First-principles data

DFT (PBE) run on Ta2Nb3N5 (space group P-6m2), O substituting for N (site 3 of 3), 20% O finished: length of lattice vector a = 2.950 angstrom, c lattice constant = 14.64 angstrom, average distance from the impurity site to the 6 nearest atoms = 2.302 angstrom, ΔV_atom/V_atom = 0.879 %